{"compound": "rutile SnO2", "system": "As substituting for Sn (AsSn), 1 in 8", "method": "r2SCAN", "ΔE_sub [eV]": 3.24}
{"compound": "ZrRu2Si2 (zirconium ruthenium silicide)", "space_group": "I4/mmm, #139", "method": "LAK", "volume [Å³ per atom]": 15.9}
{"compound": "Gd5Sb3 (gadolinium antimonide)", "space_group": "P63/mcm, #193", "system": "neutral interstitial Sb (Sb_i), 32-atom cell", "method": "PBEsol", "largest displacement of a host atom [angstrom]": 0.177}
{"compound": "V5Se4 (vanadium selenide)", "space_group": "I4/m, #87", "system": "(1 1 0) facet, 13.0 Å film", "method": "HSE06", "WF [eV]": 3.96}